DFT results

An antimony-for-tellurium substitution (SbTe) (site 1 of 2) in Cu₂HgSiSTe₃ in Cm (1 in 12) was studied in DFT-LDA, where its substitutional energy equals 0.65 eV.

Within r2SCAN meta-GGA, an antimony-for-silicon substitution (SbSi) in IrNiSi in F4̄3m (1 in 8) is found to have a substitutional energy of 2.34 eV.

Hf substituting for Ti (site 2 of 2) in Al4Ti3C6 in R-3m (1 in 12) was studied in MS-PBEl (remark: doubtful: it includes the strain energy of another functional's geometry), where its substitutional energy equals -0.34 eV.

Within r2SCAN meta-GGA, a platinum-for-iridium substitution (PtIr) (next to 6 Ir, 2 Ru and 5 Si) in RuIr₃Si₂ in Pmc2₁ (1 in 12) is found to have a substitutional energy of -0.04 eV.

Mn substituting for Cu (next to 8 Al, 5 Cu and 1 Ni) in CoNi2Cu2Al5 in P4mm (1 in 8) was studied in r2SCAN meta-GGA, where its substitutional energy equals -0.03 eV.

Within rev-vdW-DF2, a barium-for-potassium substitution (BaK) in KAs₂ in C2/m (1 in 12) (remark: doubtful: it includes the strain energy of another functional's geometry) is found to have a substitutional energy of -0.42 eV.

Within DFT (PBEsol), Te substituting for As in Cs2GeAs2 in Ibam (1 in 12) is found to have a substitutional energy of -0.14 eV.

A silicon-for-gallium substitution (SiGa) in MgLaPd₂Ga in I4̄m2 (1 in 5) was studied in r2SCAN meta-GGA, where its substitutional energy equals 0.11 eV.

A palladium-for-magnesium substitution (PdMg) in wolframite-type magnesium molybdate (1 in 4) was studied in LAK (remark: doubtful: it includes the strain energy of another functional's geometry), where its substitutional energy equals 5.78 eV.

Within DFT-LDA, Te substituting for Se (site 3 of 3) in Nb2W2S5Se3 in P1 (1 in 6) (remark: doubtful: it includes the strain energy of another functional's geometry) is found to have a substitutional energy of 0.77 eV.

Within r2SCAN+SOC, a tantalum-for-vanadium substitution (Ta_{V}) (site 1 of 3) in NbVNi in Amm2 (1 in 12) is found to have a substitutional energy of 0.66 eV.

Within HSE06 hybrid DFT, a silver-for-platinum substitution (AgPt) (site 2 of 3) in platinum monosulfide in P4₂/m (1 in 16) (remark: doubtful: it includes the strain energy of another functional's geometry) is found to have a substitutional energy of 1.57 eV.

A sulfur-for-oxygen substitution (SO) in anti-ThCr2Si2-type La₂BiO₂ (1 in 10) was studied in optB88-vdW (remark: doubtful: it includes the strain energy of another functional's geometry), where its substitutional energy equals 4.30 eV.

Within HSE06 hybrid DFT, P substituting for S in Cs2TaSI5 in I4mm (1 in 4) (remark: doubtful: it includes the strain energy of another functional's geometry) is found to have a substitutional energy of 2.87 eV.

A tin-for-indium substitution (SnIn) (site 8 of 8) in Mg₂In₄Ga in P1 (1 in 16) was studied in MACE-MPA-0 (machine-learned potential), where its substitutional energy equals -0.01 eV.

A tin-for-gallium substitution (SnGa) (10-fold site) in Sc₃Cu₂Ga₃ in Cmcm (1 in 18) was studied in DFT (PBEsol), where its substitutional energy equals 0.15 eV.